Computed values

Cd1 Ga1 N1 O1 in Pca21, shells: N 2p O 2p
functional: PBEsol-1/2 on N 2p and O 2p
excess of the least direct gap over the band gap in PBEsol-1/2 on N 2p and O 2p: 0.00 eV